Calculated properties

* the reaction Al(CH3CH(CH2)CH3)3* → Al(CH3CH(CH2)CH3)2* + CH3CH(CH2)CH3* on Al-terminated θ-CuAl2(001) precovered with 1.6 Me-amd per nm², 1.83 nm² cell, Me-amd: N,N'-dimethylacetamidinate: r²SCAN+rVV10//rev-vdW-DF2 (remark: the same calculation in rev-vdW-DF2 missed its lab check on clean surfaces' barriers) activation energy (E_a) relative to the adsorbed reactant state 0.13 eV, E_a,app (from the gas-phase reactant) -1.25 eV
* wurtzite GaN (P63mc), In on Ga's site next to a vacancy of Ga, charge 0, spin 3/2, about Cs symmetry, nucleus: In with 4 N at 2.06 to 2.15 Å, part of the defect, 3.22 Å from the atom with the most spin: PBEsol on HSE06 geometries NQCC of ¹¹⁵In -133 MHz, integrated spin magnetization in the atom's Voronoi volume 0.001 electrons
* clean Mo(110) surface, band of the umbrella of CH3 bonded to C (mixed with the antisymmetric deformation of CH3 bonded to C; the lower in wavenumber of 2 such; one mode per cell) at the reacting site before the step Et* + H* → C2H6 (earlier: C2H6 dissociates at a bond to H), simulation cell of 1.1 nm²: rev-vdW-DF2 (remark: not checked against measurements) per-cell infrared absorption intensity for light polarized normal to the surface 3.3 km/mol
* reaction Ru(cymene)(tmm)* → Ru(CH2C(CH)CH2)(cymene)* + H* on Ru(0001) precovered with 7.5 CO per nm², 1.59 nm² cell, cymene: p-cymene, tmm: trimethylenemethane: harmonic transition-state theory on rev-vdW-DF2 (remark: this method missed its lab check on clean surfaces' barriers; a lower path may have been missed; any barrier to entering the layer is left out; may be too fast, as any rise to the separated fragments isn't counted) log10 of the reactive sticking probability at 300 °C, assuming no blocking by the layer 0.0
* layered hexagonal (held flat) AlN with Zn on 8.33% of the cation sites and Ti on 8.33% of the cation sites, clamped to the wurtzite phase's (0001) plane at +2% biaxial strain, one quasi-random Al40Zn4Ti4N48 cell: DFT-LDA (remark: not checked against measurements) a-axis lattice parameter 3.182 Å, c 4.315 Å
* hydroxylated Al2O3(0001) of the α phase, with 15.3 bridging OH groups per nm², reaction O-H* + (O)2Zr(NMe2)2* → (O)3Zr(NMe2)* + HNMe2 (later ligand exchange; following O-H* + Zr(NMe2)4 → O-Zr(NMe2)3* + HNMe2 and then O-H* + O-Zr(NMe2)3* → (O)2Zr(NMe2)2* + HNMe2; the grafted Zr is bonded to two O and one OH of the surface), simulation cell of area 1.37 nm²: r²SCAN+rVV10 zero-point correction to the activation barrier -0.09 eV, zero-point correction to the reaction energy to the separated products 0.03 eV
* Hf-site Ge near the a-HfO2/a-SiO2 interface, 7-coordinated site (all O) in amorphous HfO2, 0.1 Å away from interface 2: HSE06 hybrid DFT (remark: one site in one model; a metastable level; this method missed its lab check; includes rebonding) E − E_V of amorphous HfO2 for the vertical 0 → -1 transition 5.81 eV, Franck-Condon relaxation energy in charge state -1 after the vertical transition from 0 2.21 eV, E − E_V of amorphous HfO2 for the vertical -1 → 0 transition 1.39 eV, Franck-Condon relaxation energy in charge state 0 after the vertical transition from -1 2.21 eV, ΔQ (0/-1) 6.5 amu^½ Å
* gaseous InMe(nBu), name: butyl(methyl)indium: binary-encounter-Bethe (BEB) theory on Hartree-Fock orbitals with an ωB97M-V threshold (remark: this method missed its lab check) maximum total EI cross section 18.3 Å²
* sinoite (disilicon dinitride oxide), substitutional F on the O site complexed with substitutional F on the O site, lowest-energy configuration for each charge state: HSE06 hybrid DFT (remark: the pair may not be bound; its two charges lie on unlike sites or axes; not checked against measurements) (0/2−) thermodynamic transition level above the valence band edge 4.47 eV, pressure coefficient of the energy separation from the VBM up to the (0/-2) level -12 meV/GPa, pressure coefficient of the (0/-2) transition level relative to the conduction band, as depth below the CBM 69 meV/GPa
* V_O–N complex near the a-HfO2/1L-MoS2 interface, depth in a-HfO2 = 1.1 Å, relative to interface 1: TASK (remark: one site in one model; the defect moves or rebonds away from this site; the same calculation in HSE06 missed its lab check) (+3/+1) charge transition level above the VBM of monolayer MoS2 0.10 eV
* Ge_1 on W(100): DFT (PBEsol) (remark: not checked against measurements) adsorption energy relative to the free atom (negative = bound) -6.487 eV
* Si4O5N2/Si(001), Si atom (bonded to 2 O at 1.63 Å and 2 N at 1.71 to 1.78 Å; bonded to the added O; 4.1 Å into the amorphous Si4O5N2 from the interface) at a Si dangling bond (backed by two N and one O) with added OH (charge 0; 4.2 Å into the amorphous Si4O5N2 from the interface) in a stack: HSE06 ΔSCF (remark: atoms' shifts narrowly missed their lab check; one small model of the interface; the frozen core made Si's shifts 12% too large in test molecules; includes this model's interface dipole) Si 2p core-level shift relative to the mean binding energy inside defect-free Si 3.47 eV
* reaction Rh(cod)(Cp)* → Rh(cyclo[CCH2CH2CHCHCH2CH2CH])(Cp)* + H* on Rh(211) precovered with 7.9 O per nm², 1.78 nm² cell, cod: 1,5-cyclooctadiene: harmonic transition-state theory on rev-vdW-DF2 (remark: this method missed its lab check on clean surfaces' barriers; the surface itself rearranges; the layer rearranges into a higher form than its reference, and a lower one may exist; an adsorbate's ring lies on the surface, and has nearly left its metal; the barrier may be too high, as the path starts above the reactants' lowest state; may be too fast, as any rise to the separated fragments isn't counted) log10 of the forward rate constant in s⁻¹ at 200 °C 4.9, log10 of the forward rate constant in s⁻¹ at 300 °C 6.4, log10 of the forward rate constant in s⁻¹ at 400 °C 7.5
* gaseous Rh(PMe3), name: (trimethylphosphine)rhodium: binary-encounter-Bethe (BEB) theory on G0W0 levels//ωB97X-D3(BJ) (remark: not checked against measurements) k_iz (Maxwellian, T_e = 2 eV) 2.7e-15 m³/s, k_iz (Maxwellian, T_e = 3 eV) 1.3e-14 m³/s, k_iz (Maxwellian, T_e = 5 eV) 5.4e-14 m³/s, k_iz (Maxwellian, T_e = 10 eV) 2.1e-13 m³/s
* orthorhombic-phase Hf0.5Zr0.5O2 layer contacted on both sides by W(001), with oxygen added at 6.0 atoms nm⁻², O atom (bonded to 2 Zr at 2.13 to 2.23 Å and 2 Hf at 2.16 to 2.23 Å; 2.8 Å from the defect's centre; 4.1 Å into the orthorhombic Hf0.5Zr0.5O2 from the electrode's outer plane that the polarization points towards) at interstitial F (2.5 Å into the orthorhombic Hf0.5Zr0.5O2 from the electrode's outer plane that the polarization points towards) in a stack: r²SCAN ΔSCF (remark: atoms' shifts narrowly missed their lab check; one small model of the interface; the stack has a lower, rebuilt form; includes a wider rearrangement of the stack) O 1s core-level shift relative to the same atom in the defect-free structure -0.41 eV
* cubic OsAl (#221), Pt in solid solution, chemical-potential range limited by precipitation of the pure elements or by vacancies forming spontaneously, without other compounds as competing phases: PBEsol on r²SCAN geometries (remark: the same calculation in r2SCAN missed its lab check; this route is in doubt) equilibrium activation energy for diffusion by the Os vacancy mechanism, relative to its most stable site (Os-rich limit) 4.38 eV, equilibrium activation energy for diffusion by the Al vacancy mechanism, relative to its most stable site (Os-rich limit) 8.55 eV, equilibrium activation energy for diffusion by the Os vacancy mechanism, relative to its most stable site (Al-rich limit) 3.68 eV, equilibrium activation energy for diffusion by the Al vacancy mechanism, relative to its most stable site (Al-rich limit) 10.66 eV
* C_S in the top S plane paired with the nearest-site C_S in the bottom plane of free-standing ML 2H-WS2: HSE06 hybrid DFT (remark: a lower bound, as the guest's own compounds aren't counted; not checked against measurements) formation energy in the neutral charge state in the W-rich limit, with C referenced to graphite 4.65 eV, formation energy in the neutral charge state in the S-rich limit, with C referenced to graphite 7.39 eV
* gallium vacancy near the heterointerface of pseudomorphic Al0.25Ga0.75N grown on GaN(0001), interface 2: N-polar GaN(000-1) in contact with Al0.25Ga0.75N, site 1.0 Å into Al0.25Ga0.75N with 4 N neighbours: r2SCAN meta-GGA (remark: one site in one model; one charge is only metastable; the defect moves or rebonds away from this site; not converged with the cell's size; the same calculation in HSE06 missed its lab check) +4/+3 trap level above the GaN valence band edge -0.48 eV
* (0001)-oriented β-Si3N4 covered by NH2 and NH species at respective areal densities of 6.0 and 6.0 per nm², etch step (*N)2(*NH)SiF + HF(g) + MeOH(g) → (*N)2SiF2···*NH2 + CH3OH(g) (HF adding across the Si-N back bond (to *NH), with MeOH as the proton's relay), in-plane cell area of 1.50 nm²: HSE06-D3(BJ)//r²SCAN+rVV10 with a CCSD(T) cluster correction (remark: not checked against measurements) pre-reaction coadsorption energy of the two molecules (negative values indicate binding) -1.41 eV, relative energy of the separated products (separated reactants = 0) 0.27 eV, E(adsorbed products) − E(separated reactants) -0.34 eV, desorption energy of the gas-phase product 0.61 eV
* sulfur on the nitrogen site near the interface of Si3N4 on polar-face GaN, 3.9 Å deep in GaN, interface 1, Ga-face (0001) GaN/Si3N4: TASK (remark: one site in one model; shallow levels aren't counted) stable charge state q for E_F anywhere in the GaN band gap 1 e
* Si dangling bond bonded to two Si atoms and one Ge atom near the interface of a HfO2/SiO2 gate stack on strained Si0.75Ge0.25(001), Si0.75Ge0.25 at the in-plane lattice constant of Si, 0.4 Å into the Si0.75Ge0.25 from interface 1, the upper (001) face of Si0.75Ge0.25 against SiO2, total charge 0, reaction: Si-H + HF → Si-F + H2: HSE06 hybrid DFT (remark: one path at one site in one model; the molecule starts bonded to another atom; not checked against measurements) forward activation energy 2.33 eV, E_FS − E_IS -0.19 eV
* trigonal Pd2Al3 (#164), freestanding [2-1-10]-oriented nanowire, 0.76 nm in diameter,, wire stoichiometry Al7Pd5, 12 atoms in the 1D unit cell: RPBE on rescaled r²SCAN geometries (remark: partly reconstructed from the ideal cut) DOS at E_F 0.451 states/(eV atom)
* P-4m2 Si3Ge with 7.5×10²⁰ Ti atoms/cm³ occupying 2.08% of the Si positions, ordered alloy, periodic array of neutral dopants, site beside 2 Si and 2 Ge, at the undoped r2SCAN lattice, no spin-orbit coupling: HSE06 on r²SCAN geometries (remark: this method missed its lab check) calculated Δ(E_C − E_V) on doping for the host-like band edges 0.171 eV
* amorphous InGaO_x (In/Ga = 1/5), O atom (bonded to 1 In and 2 Ga; 2.89 Å from the defect) at an O vacancy (charge 0; the missing O was bonded to 1 In and 2 Ga; nearest metals Ga at 1.4 Å, In at 2.0 Å, Ga at 2.7 Å, Ga at 2.9 Å and Ga at 3.3 Å): r2SCAN meta-GGA (remark: such values missed their lab check; a learned potential made the glass) oxygen-17 quadrupolar coupling C_Q 4.99 MHz, quadrupolar asymmetry parameter η_Q 0.70
* amorphous In-Ga-Zn-O (In:Ga:Zn = 3:1:2), O atom (bonded to 4 In; 3.64 Å from the defect) at an O vacancy holding two H (charge +2; as one H on metal and a hydroxyl; the missing O was bonded to 1 In and 2 Zn; nearest metals Zn at 1.9 Å, Zn at 2.0 Å, In at 2.1 Å, In at 3.3 Å and Ga at 3.4 Å): r2SCAN meta-GGA (remark: not checked against measurements; a learned potential made the glass; without the cell's charged background, about 0.2 eV higher per unit of positive charge; with the core hole its sign may differ) initial-state ΔBE(O 1s) vs. the O mean in the defect-free film 0.01 eV, initial-state ΔBE(O 1s) vs. the same atom without the defect 0.21 eV
* amorphous GaZnO_x (Ga/Zn = 5/1), Ga atom (bonded to 4 O; 3.52 Å from the defect) at an O vacancy (charge 0; the missing O was bonded to 3 Ga; nearest metals Ga at 1.6 Å, Ga at 1.7 Å, Ga at 2.1 Å, Zn at 2.8 Å and Ga at 3.0 Å): r2SCAN meta-GGA (remark: not checked against measurements; a learned potential made the glass; with the core hole its sign may differ) initial-state ΔBE(Ga 1s) vs. the Ga mean in the defect-free film -0.30 eV, initial-state ΔBE(Ga 1s) vs. the same atom without the defect -0.12 eV
* polar α-In2Se3-type monolayer Ga2Te3 covered with a monolayer of GaS, (2×2)/(√3×√3)R30° supercell, polar layer strained to match, polarization pointing toward GaS on its tetrahedral side: rev-vdW-DF2 (remark: not checked against measurements) electrostatic potential step ΔV (upper minus lower vacuum) 0.686 V
* vitreous GeS2, reaction Ge-S + NH3 → Ge-NH2 + H-S of one molecule with one Ge-S bond, attack on Ge bonded to 4 S, cleaving one typical 2.23 Å bond to S that bridges 2 Ge at 109°: r²SCAN on r²SCAN+rVV10 geometries (remark: barely checked against measurements; a learned potential made the glass; probably about 0.2 eV too low, to judge by coupled cluster on molecules; a higher saddle may lie on the way) transition state energy E_TS (referenced to the free gas and pristine glass) 1.17 eV, activation barrier ΔE‡ referenced to the molecule's most stable precursor state at the bond 0.85 eV
* 2H-aluminium nitride, substitutional Mg on the Al site complexed with a vacancy on the Al sublattice, total magnetic moment 2 μB for q = +2 and 1 μB for q = +1, metastable configuration at q = +1: r2SCAN meta-GGA (remark: the same atoms are lower as another defect; one charge is never the lowest (negative U); such energies were too low in their lab check) vertical photoluminescence energy for electron capture at charge +2 3.98 eV, vertical photoionization energy for hole emission from charge state +2 0.93 eV
* amorphous InZnO_x (In/Zn = 2/1), In atom (bonded to 5 O at 2.04 to 2.18 Å), defect-free quenched configuration #5: r²SCAN with semicore states (remark: such values missed their lab check, which had only other elements; a learned potential made the glass; the sign means little, as η is near 1) ¹¹⁵In quadrupolar coupling constant C_Q 208 MHz
* wurtzite GaN with Li on 4.17% of the cation sites and Ta on 4.17% of the cation sites, stress-free, one quasi-random Ga44Li2Ta2N48 cell, single domain: HSE06 hybrid DFT (remark: not checked against measurements) piezoelectric coefficient e33 0.84 C/m², piezoelectric coefficient e31 -0.39 C/m², piezoelectric coefficient e15 -0.26 C/m², e31,f -0.61 C/m²
* vitreous CaMgSi2O6, reaction Ca-O + H2 → Ca-H + H-O of one molecule with one Ca-O bond, at one 2.24 Å bond picked for a low transition state, with the attacked Ca bonded to 5 O, and the leaving O to 1 Si, 1 Mg and 1 Ca at angles of 99° and 107° to the bond: r²SCAN+rVV10 (remark: a learned potential made the glass; other bonds change too; the attacked bond doesn't fully break) ZPE(TS) − ZPE(free gas) − ZPE(empty glass) 0.14 eV, zero-point energy correction to the reaction energy (relative to the free gas and the empty glass) 0.20 eV